Computed values

triclinic C$_{18}$H$_{10}$Cl$_2$O$_2$Te$_2$ (P$\bar{1}$)
functional: HSE06+D3
volume per atom: 12.5 Å³ per atom

tetragonal RaAgSCl (P4/nmm)
functional: r²SCAN
ΔE$_f$: -1.61 eV per atom

Pd3Sb2S8 (P-3m1)
functional: rVV10
hole eff. mass (directional harmonic avg.): 1.412 m_e

orthorhombic HfZr$_2$C$_2$ (Immm)
functional: SevenNet-0 (machine-learned potential)
lowest zone-centre optic mode frequency (negative when imaginary): 119.0 cm-1

triclinic C$_8$H$_{14}$O$_4$ (P1), at 0.5 GPa
functional: r²SCAN+D3(BJ)
remark: doubtful
electron band mass: 5.64 m_e

Ca4Hf3O10 (I4/mmm)
functional: mTASK
hole eff. mass (directional harmonic avg.): 1.450 m_e

SrAg2Te2 (I4/mmm)
functional: HISS
longitudinal acoustic velocity (polycrystalline average): 3.001 km s⁻¹
transverse wave speed c$_T$ in a polycrystalline solid: 1.339 km s⁻¹
Debye temperature from elastic wave velocities: 148.1 K

tetragonal Ba$_2$CoPtN (P4/mmm), at 6 GPa
functional: HSE
computed VBM–CBM gap: 0.00 eV

orthorhombic CsLaCdSe$_3$ (Cmcm)
functional: PET-MAD-S 1.6+D3(BJ) (machine-learned potential)
volume per atom: 33.3 Å³ per atom

monoclinic Hf$_2$TaWNi$_2$Si$_6$ (Cm)
functional: HSE
remark: doubtful: it includes the strain energy of another functional's geometry
ΔE$_f$: -0.42 eV per atom

monoclinic C$_2$N$_4$O$_4$S$_3$ (C2/c), at 3 GPa
functional: HSE06+D3(BJ)
computed E$_g$^dir: 2.521 eV
hole eff. mass (directional harmonic avg.): 1.911 m_e

trigonal ordered Hg$_{0.5}$Zn$_{0.5}$Se$_{0.5}$Te$_{0.5}$ (P3m1)
functional: SevenNet-0 (machine-learned potential)
bulk modulus B: 41 GPa

tetragonal TaAgGa$_2$ (P4/mmm), with the lattice vectors of TaCuGa$_2$
functional: PET-OMat-S (machine-learned potential)
bulk modulus B: 217 GPa

triclinic C$_{10}$H$_{10}$Cl$_2$HgN$_6$O$_2$ (P$\bar{1}$), at 1.5 GPa
functional: r²SCAN+rVV10
hole eff. mass (directional harmonic avg.): 1.467 m_e

tetragonal Pb$_2$ZnSTe$_2$ (I4/mmm)
functional: SevenNet-0 (machine-learned potential)
volume per atom: 32.0 Å³ per atom

Heusler FeCo$_2$Ge (Fm$\bar{3}$m), +2% equibiaxial strain in (001)
functional: DFT-LDA
volume per atom: 11.0 Å³ per atom

monoclinic Sr$_2$AgSn (P2$_1$/m)
functional: r²SCAN
ΔE$_f$: -0.54 eV per atom

orthorhombic BeMg$_3$TeS$_3$ (Amm2)
functional: BEEF-vdW
hole eff. mass (directional harmonic avg.): 0.485 m_e
median of the energy distribution of optical transitions: 6.323 eV

MgHgSi2As4 (C2)
functional: N12-SX
computed VBM–CBM gap: 1.61 eV

Ca2HfO4 (I4/mmm), at 15 GPa
functional: r²SCAN
bulk modulus B: 204 GPa

trigonal Rb$_3$ErV$_2$O$_8$ (P$\bar{3}$m1)
functional: GGA-PBEsol
remark: not the ground state
crystal density: 4.539 g cm⁻³
average distance from each atom to its closest neighbor: 1.986 Å
lattice parameter a: 5.951 Å
unit-cell parameter c: 7.794 Å
d$_{avg}$ (Rb site to first-shell neighbours): 3.036 Å

rhombohedral ordered Hg$_{0.2}$Cd$_{0.8}$S$_{0.4}$Te$_{0.6}$ (R3m)
functional: r²SCAN
crystal density: 5.841 g cm⁻³
average distance from each atom to its closest neighbor: 2.666 Å
lattice parameter a: 4.450 Å
unit-cell parameter c: 54.57 Å
average nearest-neighbor distance at the 4-coordinate Cd site: 2.714 Å

cubic BaAlO$_3$ (Pm$\bar{3}$m)
functional: GGA-PBEsol
volume per atom: 11.9 Å³ per atom

tetragonal SrCu$_2$Ga$_2$ (P4/nmm)
functional: HSE
lowest zone-centre optic mode frequency (negative when imaginary): 31.33 cm-1